r2SCAN+SOC run on Ag₄Mg₂InGa in P4/mmm, No. 123 finished: energy of formation = -0.14 eV per atom
WC run on AuCuGa₂Te₂Se₂ in C2, No. 5 (remark: doubtful: it includes the strain energy of another functional's geometry) finished: energy of formation = -0.25 eV per atom
PBEsol run on CsGdO2 in P63/mmc finished: energy of formation = -2.68 eV per atom
LDA+SOC run on Sr₄SeTe₃ in Cmmm, No. 65 finished: energy of formation = -1.85 eV per atom